Calculated properties

A sheet of AuCuO4F2 [C2] (2 layers) was studied in PBE+D3(BJ), where its average nearest-neighbor distance ⟨d_NN⟩ equals 1.630 angstrom, its height difference Δz between the highest and lowest atoms equals 6.335 angstrom and its mean interlayer distance equals 4.233 angstrom.

Within rev-vdW-DF2, a sheet of BiGeSbTe4 [P21/m, No. 11] (2L) is found to have an average nearest-neighbor distance ⟨d_NN⟩ of 2.988 angstrom, a height difference Δz between the highest and lowest atoms of 24.77 angstrom and a mean interlayer distance of 13.79 angstrom.

Within GGA-PBE, a (010)-oriented surface of ordered Sn0.5Si0.5O2 [Cmmm, No. 65] (6.5 Å thick film) is found to have an average nearest-neighbor distance ⟨d_NN⟩ of 1.862 angstrom, a slab thickness d between the centres of the outermost atoms of 5.843 angstrom and a shortest interatomic contact of 1.744 angstrom.

Within GGA-PBEsol, a (110)-oriented surface of manganese vanadium oxide (Mn2V2O7) [C2/m, No. 12] (5.0 Å thick film) is found to have an average nearest-neighbor distance ⟨d_NN⟩ of 1.775 angstrom, a slab thickness d between the centres of the outermost atoms of 4.132 angstrom and a shortest interatomic contact of 1.714 angstrom.

A (110)-oriented surface of BNbO4 [I41/amd, No. 141] (6.7 Å thick film) was studied in GGA-PBE, where its average nearest-neighbor distance ⟨d_NN⟩ equals 1.581 angstrom, its slab thickness d between the centres of the outermost atoms equals 6.210 angstrom and its shortest interatomic contact equals 1.473 angstrom.

A sheet of ordered Sn0.5Ge1.5PbSe3 was studied in GGA-PBEsol, where its average nearest-neighbor distance ⟨d_NN⟩ equals 2.617 angstrom, its height difference Δz between the highest and lowest atoms equals 2.764 angstrom, its a-axis length equals 5.946 angstrom, its b-axis length equals 9.249 angstrom, its average distance between Sn and its 5 nearest neighbours equals 2.897 angstrom and its average distance between Pb and its 5 nearest neighbours equals 2.943 angstrom.

A sheet of ordered Sn0.5Ge0.5SSe [Pm, No. 6] (1 monolayer) was studied in PBE+D3(BJ), where its average nearest-neighbor distance ⟨d_NN⟩ equals 2.522 angstrom, its height difference Δz between the highest and lowest atoms equals 3.034 angstrom, its a-axis length equals 3.629 angstrom and its b-axis length equals 6.291 angstrom.

Within GGA-PBEsol, the (100) surface of orthorhombic NiGe [Pnma] (8.0 Å film) is found to have an average nearest-neighbor distance ⟨d_NN⟩ of 2.349 angstrom, a slab thickness d between the centres of the outermost atoms of 7.211 angstrom and a shortest interatomic contact of 2.310 angstrom.

A (010)-oriented surface of TaMo5 intermetallic [Cmmm, No. 65] (13.5 Å thick film) was studied in GGA-PBE, where its average nearest-neighbor distance ⟨d_NN⟩ equals 2.707 angstrom, its slab thickness d between the centres of the outermost atoms equals 11.23 angstrom and its shortest interatomic contact equals 2.652 angstrom.

A (010)-oriented surface of CoGeNiSi [Pmc21, No. 26] (11.6 Å thick film) was studied in GGA-PBEsol, where its average nearest-neighbor distance ⟨d_NN⟩ equals 2.268 angstrom, its slab thickness d between the centres of the outermost atoms equals 10.33 angstrom and its shortest interatomic contact equals 2.221 angstrom.

Within PBE+D3(BJ), a sheet of SeTeTi [P3m1, No. 156] (1 monolayer) is found to have an average nearest-neighbor distance ⟨d_NN⟩ of 2.611 angstrom, a height difference Δz between the highest and lowest atoms of 3.318 angstrom and an a-axis length of 3.579 angstrom.

Within GGA-PBEsol, the (111) surface of fluorite-type CoSi2 [Fm-3m] (9.2 Å film) is found to have an average nearest-neighbor distance ⟨d_NN⟩ of 2.288 angstrom, a slab thickness d between the centres of the outermost atoms of 7.598 angstrom and a shortest interatomic contact of 2.273 angstrom.

A (11-20)-oriented surface of C2SiW [R3m, No. 160] (4.7 Å thick film) was studied in GGA-PBE, where its average nearest-neighbor distance ⟨d_NN⟩ equals 1.877 angstrom, its slab thickness d between the centres of the outermost atoms equals 3.289 angstrom and its shortest interatomic contact equals 1.807 angstrom.

Within GGA-PBEsol, a (0001)-oriented surface of hcp Zn (11.6 Å thick film) is found to have an average nearest-neighbor distance ⟨d_NN⟩ of 2.635 angstrom, a slab thickness d between the centres of the outermost atoms of 9.219 angstrom and a shortest interatomic contact of 2.635 angstrom.

A (110)-oriented surface of Pt2Mo-type Ni2V (10.2 Å thick film) was studied in GGA-PBEsol, where its average nearest-neighbor distance ⟨d_NN⟩ equals 2.429 angstrom, its slab thickness d between the centres of the outermost atoms equals 8.078 angstrom and its shortest interatomic contact equals 2.411 angstrom.

The (11-20) surface of FeCoSi4 [R-3m] (3.8 Å film) was studied in GGA-PBE (remark: doubtful), where its average nearest-neighbor distance ⟨d_NN⟩ equals 2.289 angstrom, its slab thickness d between the centres of the outermost atoms equals 2.093 angstrom and its shortest interatomic contact equals 2.281 angstrom.

Within GGA-PBEsol, a (11-20) film of CoPdNi intermetallic (ca. 8 Å thick, outermost palladium exchanged for iron) is found to have an average nearest-neighbor distance ⟨d_NN⟩ of 2.371 angstrom, a height difference Δz between the highest and lowest atoms of 6.295 angstrom and a distance from a substituted site to the nearest host atom in the film of 2.462 angstrom.

A (001)-oriented surface of ruthenium cobalt silicide (RuCoSi2) [P21, No. 4] (13.7 Å thick film) was studied in GGA-PBEsol, where its average nearest-neighbor distance ⟨d_NN⟩ equals 2.326 angstrom, its slab thickness d between the centres of the outermost atoms equals 12.14 angstrom and its shortest interatomic contact equals 2.262 angstrom.

lithium gallium sulfide (LiGaS2) [R3m, No. 160] was studied in GGA-PBEsol (remark: doubtful), where its average nearest-neighbor distance ⟨d_NN⟩ equals 2.262 angstrom.

A (110) film of PtNiGeSi (about 7 Å thick ({110} on the underlying tetragonal axes), with V for the outermost Ge) was studied in GGA-PBEsol, where its average nearest-neighbor distance ⟨d_NN⟩ equals 2.358 angstrom, its height difference Δz between the highest and lowest atoms equals 4.812 angstrom and its distance from a substituted site to the nearest host atom in the film equals 2.329 angstrom.

Within GGA-PBEsol, a (001) film of RbBr (about 10 Å thick, with Ag for the outermost Rb) is found to have an average nearest-neighbor distance ⟨d_NN⟩ of 2.921 angstrom, a height difference Δz between the highest and lowest atoms of 6.336 angstrom and a distance from a substituted site to the nearest host atom in the film of 2.674 angstrom.

A (110)-oriented surface of aluminum antimonide (AlSb) [F-43m, No. 216] (13.1 Å thick film) was studied in GGA-PBEsol, where its average nearest-neighbor distance ⟨d_NN⟩ equals 2.655 angstrom, its slab thickness d between the centres of the outermost atoms equals 11.43 angstrom and its shortest interatomic contact equals 2.639 angstrom.

A (001)-oriented surface of B1 PbSe (18.3 Å thick film) was studied in GGA-PBEsol, where its average nearest-neighbor distance ⟨d_NN⟩ equals 2.905 angstrom, its slab thickness d between the centres of the outermost atoms equals 15.14 angstrom and its shortest interatomic contact equals 2.861 angstrom.

Within r²SCAN, a (11-20)-oriented surface of N-phase NaNbO3 (11.0 Å thick film) is found to have an average nearest-neighbor distance ⟨d_NN⟩ of 1.964 angstrom, a slab thickness d between the centres of the outermost atoms of 10.22 angstrom and a shortest interatomic contact of 1.778 angstrom.

Within GGA-PBE, a (110)-oriented surface of tin titanium oxide (SnTiO4) [I41md, No. 109] (7.1 Å thick film) is found to have an average nearest-neighbor distance ⟨d_NN⟩ of 1.923 angstrom, a slab thickness d between the centres of the outermost atoms of 6.719 angstrom and a shortest interatomic contact of 1.823 angstrom.

Within GGA-PBEsol, a (0001)-oriented surface of CrSn2 intermetallic [P6222, No. 180] (7.4 Å thick film) is found to have an average nearest-neighbor distance ⟨d_NN⟩ of 2.818 angstrom, a slab thickness d between the centres of the outermost atoms of 5.259 angstrom and a shortest interatomic contact of 2.709 angstrom.

Within PBE+D3(BJ), a sheet of ordered Hf0.5Ti0.5S2 [P2/m, No. 10] (2L) (remark: doubtful: the result may have an error that comes from the set-up or the analysis) is found to have an average nearest-neighbor distance ⟨d_NN⟩ of 2.448 angstrom.

A (10-10) film of gallium aluminum nitride (GaAl5N6) (thickness ≈ 9 Å, indexed as {11-20} in the underlying hexagonal cell, In substituted for the outermost Al) was studied in GGA-PBEsol, where its average nearest-neighbor distance ⟨d_NN⟩ equals 1.931 angstrom, its height difference Δz between the highest and lowest atoms equals 8.379 angstrom and its distance from a substituted site to the nearest host atom in the film equals 2.113 angstrom.

Within GGA-PBEsol, a (100)-oriented surface of silver copper indium sulfide (AgCuIn2S4) [I-4, No. 82] (8.4 Å thick film) is found to have an average nearest-neighbor distance ⟨d_NN⟩ of 2.317 angstrom, a slab thickness d between the centres of the outermost atoms of 8.561 angstrom and a shortest interatomic contact of 2.098 angstrom.

Within GGA-PBEsol, a (001)-oriented surface of galena (PbS) (8.8 Å thick film) is found to have an average nearest-neighbor distance ⟨d_NN⟩ of 2.850 angstrom, a slab thickness d between the centres of the outermost atoms of 5.726 angstrom and a shortest interatomic contact of 2.838 angstrom.

A (100)-oriented surface of zirconium iron palladium silicide (ZrFePdSi2) [I-4m2, No. 119] (3.9 Å thick film) was studied in GGA-PBE (remark: doubtful), where its average nearest-neighbor distance ⟨d_NN⟩ equals 2.337 angstrom, its slab thickness d between the centres of the outermost atoms equals 2.702 angstrom and its shortest interatomic contact equals 2.249 angstrom.

Within GGA-PBE, the (10-11) surface of Sn4As3 [R-3m] (7.2 Å film) is found to have an average nearest-neighbor distance ⟨d_NN⟩ of 2.779 angstrom, a slab thickness d between the centres of the outermost atoms of 5.983 angstrom and a shortest interatomic contact of 2.722 angstrom.